Computed values

1. GaAs (gallium(III) arsenide), defect pair of Se incorporated on the As sublattice and a Ga-site vacancy, charge 0, spin 1, about Cs symmetry, nucleus: Se with 3 Ga at 2.47 to 2.48 Å, part of the defect, 3.89 Å from the atom with the most spin: r2SCAN on HSE06 geometries (remark: the ground state is unsure; rough, as it's sensitive to the k-mesh; the isotropic part lacks core polarization; in a test radical the isotropic part was over 25% off the all-electron value) isotropic ⁷⁷Se hyperfine coupling a 3.71 MHz, axial ⁷⁷Se hyperfine coupling b (A∥ = a + 2b) 2.33 MHz
2. loss of H⁺ and H2O from [La(C6H5O2)(H2O)8]²⁺ to give [La(C6H4O2)(H2O)7]⁺ in aqueous solution, ligand, in any protonation state: catecholate: ωB97M-V/C-PCM//B3LYP-D4 with no outer waters and a literature proton hydration energy (remark: the same calculation in ωB97M-V/SMD missed its lab check) pKa at 25 °C 2.0